First-principles data

* orthorhombic NaCuAlS3 (space group Imm2): GGA-PBE energy of formation -0.46 eV/atom
* FeGeSi (space group Cmmm), -2% biaxial strain in the (001) plane: GGA-PBEsol lattice constant a 4.699 Å, lattice constant b 7.880 Å, lattice constant c 8.171 Å, density 6.873 g/cm³, mean distance to the nearest neighbour 2.405 Å, shortest distance from Fe to its first shell of neighbours 2.350 Å
* orthorhombic Cs2Te3 (space group Cmc2_1), +0.75% [100]/[010] shear strain: GGA-PBEsol mean electron mass 0.56 m_e
* Rb2S3 (space group Cmc21): DFT-LDA (remark: doubtful: the differences between the cells may be largely numerical noise or rounding) mean electron mass 0.63 m_e